crystal & symmetry & case & theory & remark & ΔE_f [eV atom⁻¹] & measured \\
\hline
Be2Si2PAs3 & C2 & - & r²SCAN & - & -0.33 & - \\
TaNiSi3 & P2/m, #10 & - & HSE06 & - & -0.21 & - \\
Cd2SiGeO6 & R-3 & R-3 order with 100% unlike pairs & PBEsol & - & -1.83 & - \\
TaRuCoNi & Pmmm, #47 & - & MACE-MPA-0 (machine-learned potential) & - & -0.27 & - \\
LaRuPb & P4/nmm, #129 & - & AM05 & - & -0.26 & - \\
ScFeSb & P63mc, #186 & - & SevenNet-0 (machine-learned potential) & doubtful: it relaxed to a cell whose proportions differ from the given one's by over 8% & -0.50 & - \\
AgAlSe2O8 & C2/m, #12 & - & HSE06 & - & -1.12 & - \\
Pt3AuSb8 & R-3, #148 & - & BEEF-vdW & doubtful: it includes the strain energy of another functional's geometry & -0.30 & - \\
Hf5Mo2 & I4/mmm, #139 & - & OFR2 & doubtful: it includes the strain energy of another functional's geometry & 0.01 & - \\
FeV3P4 & Pm, #6 & - & PBEsol & - & -0.83 & - \\
cubic potassium cadmium trifluoride & - & - & PBEsol & - & -2.40 & - \\
LaTiAl2O6 & P4/mmm, #123 & - & AM05 & doubtful: it includes the strain energy of another functional's geometry & -2.92 & - \\
FeSi2 (iron disilicide) & Fm-3m, #225 & - & PBEsol & - & -0.38 & FeSi2 (β-lebeauite, Cmce): formation enthalpy -19.4 kcal/mol (298 K) \\
Sc2InS & R-3m, #166 & - & LDA & - & -1.40 & - \\
Li2Pb2Se3 & C2/m, #12 & - & PET-MAD-S 1.6 (machine-learned potential) & - & -0.97 & - \\
ordered InAs0.4Sb0.6 & Imm2, #44 & - & rMS-RPBEl & - & -0.15 & - \\
Mg3Pb4S3Se4 & R3m, #160 & - & AM05 & doubtful: it includes the strain energy of another functional's geometry & -0.85 & - \\
RuCo3Ni2 & Amm2, #38 & - & PBEsol & - & 0.08 & - \\
La3RuSi & Pm-3m, #221 & - & SCAN & - & -0.28 & - \\
ordered Mg1.5Hg0.5Au & P4/mmm, #123 & - & PBEsol & - & -0.51 & - \\
CaS2C2O6Cl6 & R-3 & - & r2SCAN+D3(BJ) & doubtful: it includes the strain energy of another functional's geometry & -1.16 & - \\
C10H12N2O8Se2 & P-1 & - & MS2 & doubtful: it includes the strain energy of another functional's geometry & -0.24 & - \\
YCrRh6 & P4/mmm, #123 & - & PBEsol & - & -0.28 & - \\
Ge6Se5Te & C2/m & - & AM05 & doubtful: it includes the strain energy of another functional's geometry & -0.19 & - \\